First-principles data

When HfPd2 in I4/mmm is calculated with r2SCAN+rVV10+SOC, the cell volume per atom is 16.6 A^3/atom.
When tetragonal CsKNaLuF6 in I-4 is calculated with SG4, the electron effective mass is 0.50 m0.
When tetragonal Sr2CoAuP in P4/mmm is calculated with HSE06 (remark: without LO-TO splitting), the highest optical phonon frequency at Γ is 606 1/cm.
When monoclinic HfNb2Se5Te in Cm is calculated with mTASK, the electronic DOS in a window of about ±0.2 eV centered on the Fermi energy is 0.469 states/eV per atom.
When rhombohedral TbY2Si6 in R-3m is calculated with PET-OMat-S (machine-learned potential) (remark: not the ground state), the elastic stiffness c44 is 42.70 GPa and the Poisson's ratio ν_H in the Hill approximation is 0.410.
When IrPt3 in Pm-3m is calculated with HSE06, the electronic DOS in a window of about ±0.2 eV centered on the Fermi energy is 0.963 states/eV per atom.
When Sc2MnCo2Sn in P-3m1 is calculated with MACE-MPA-0 (machine-learned potential), the VRH shear modulus G is 55.75 GPa, the Hill-averaged Young's modulus is 139.1 GPa, the elastic stiffness c11 is 167.3 GPa, the elastic stiffness c12 is 43.45 GPa, the elastic stiffness c13 is 50.84 GPa and the elastic stiffness c33 is 207.4 GPa.
We ran r²SCAN on orthorhombic Au2SnS2Se in Cmc21 and found that its directional harmonic mean hole mass ⟨1/m_h*⟩⁻¹ is 1.079 m0.
When orthorhombic Cd2SnO4 in Pbam (+1.5% strain applied along the [001] axis) is calculated with r²SCAN, the lowest q = 0 optical phonon frequency ν_opt (minus sign if imaginary) is 77.97 1/cm, the isotropic average of the lattice thermal conductivity tensor at room temperature is 6.389 W/(m K) and the directionally averaged lattice thermal conductivity at room temperature without isotope scattering is 6.452 W/(m K).
We ran PBEsol on orthorhombic YRhC2 in Amm2 (+2% strain along the [010] axis, no transverse cell relaxation) and found that its lowest q = 0 optical phonon frequency ν_opt (minus sign if imaginary) is 151.6 1/cm.
We ran r²SCAN on cubic VW in Fd-3m and found that its cell volume per atom is 14.6 A^3/atom.
We ran SevenNet-0 (machine-learned potential) on monoclinic Cd4Hg2S3TeSe2 in Cm ((001)-plane biaxial strain: -3.6%) (remark: without LO-TO splitting) and found that its highest optical phonon frequency at Γ is 275 1/cm.
When orthorhombic Cu2Ag3 in Immm is calculated with SevenNet-l3i5 (machine-learned potential), the VRH shear modulus G is 27.34 GPa, the Hill-averaged Young's modulus is 75.71 GPa, the Poisson's ratio ν_H in the Hill approximation is 0.385, the longitudinal wave velocity of the polycrystalline aggregate is 3.903 km s⁻¹, the polycrystalline transverse sound velocity is 1.689 km s⁻¹ and the Θ_D (elastic) is 227.3 K.
When rhombohedral BaPtSn2 in R-3m is calculated with r²SCAN, the lowest q = 0 optical phonon frequency ν_opt (minus sign if imaginary) is 65.42 1/cm, the basal-plane ρ_e-ph at room temperature is 18.47 μΩ cm, the e-ph resistivity at room temperature (I ∥ c) is 44.17 μΩ cm, the EPC constant λ is 0.343 and the mean free path l_e of conduction electrons at room temperature is 9.637 nm.
When CsI2 in C2/m is calculated with vdW-DF2, the cell volume per atom is 57.6 A^3/atom.
We ran rVV10+U on Li2Al2SSe3 in C2 and found that its compression modulus is 42 GPa.
When BaTaN2 in R-3m is calculated with PET-OMat-S (machine-learned potential), the elastic stiffness c44 is 95.86 GPa, the Poisson's ratio ν_H in the Hill approximation is 0.236, the longitudinal wave velocity of the polycrystalline aggregate is 5.538 km s⁻¹, the polycrystalline transverse sound velocity is 3.254 km s⁻¹ and the Θ_D (elastic) is 437.2 K.
We ran r2SCAN+D4 on monoclinic AsSBr in P21/m and found that its E_form is -0.40 eV atom⁻¹.
We ran HSE06 on cubic Ta3Si in Pm-3m and found that its calculated band-gap energy is 0.00 eV. In the lab, Ta3Si (A15, Pm-3n) shows a band gap of 0 eV (a metal, no gap).
We ran PBEsol on tetragonal TaFeRh2 in P4/mmm and found that its ρ_calc is 13.45 g/cc, its ⟨d_NN⟩ is 2.673 Å, its length of lattice vector a is 3.826 Å, its lattice constant c is 3.733 Å and its average distance from the Fe site to its 12 nearest neighbors is 2.684 Å.
We ran SevenNet-0 (machine-learned potential) on tetragonal Fe3Al2Si in P4/mmm and found that its elastic stiffness c44 is 73.96 GPa, its Poisson's ratio ν_H in the Hill approximation is 0.361, its longitudinal wave velocity of the polycrystalline aggregate is 6.803 km s⁻¹, its polycrystalline transverse sound velocity is 3.173 km s⁻¹ and its Θ_D (elastic) is 471.7 K.
When cubic FrCdCl3 in Pm-3m (strained +2.25% in shear between [110] and [001]) is calculated with r²SCAN, the lowest q = 0 optical phonon frequency ν_opt (minus sign if imaginary) is 48.42 1/cm, the ε_∞ (isotropic average) is 3.281 and the mean long-wavelength refractive index is 1.811.
We ran MS1 on BaCa4Bi2O2 in Pmm2 and found that its E_form is -1.76 eV atom⁻¹.
When orthorhombic Y2AsSe in Pmmn (lattice parameters set to La2AsSe values) is calculated with HSE06, the calculated band-gap energy is 0.00 eV.